Simulation summary

## thallium indium diselenide (100) with a cadmium bromide (0001) [4H polytype] overlayer
r²SCAN+rVV10 results
ideal work of separation: 0.182 J m⁻²
smallest cross-interface atomic separation: 3.65 angstrom
potential step due to the interface dipole: -0.108 eV

## CaIn2P2(0001) with an AuSn(10-10) overlayer
r²SCAN+rVV10 results
smallest cross-interface atomic separation: 2.74 angstrom
potential step due to the interface dipole: -0.270 eV

## antimony(0001)/tantalum oxynitride (100) interface
r²SCAN+rVV10 with HSE06 band edges results
remark: this method failed a lab check: a barrier's change between two metals on one substrate
electron barrier height: 0.305 eV
hole barrier height: 2.77 eV

## NbAu2(11-20) with a tantalum disilicide (10-10) overlayer, coincidence cell 3
r²SCAN+rVV10 results
ideal work of separation: 3.44 J m⁻²
smallest cross-interface atomic separation: 2.51 angstrom
ΔΦ (film relative to the substrate): -1.32 eV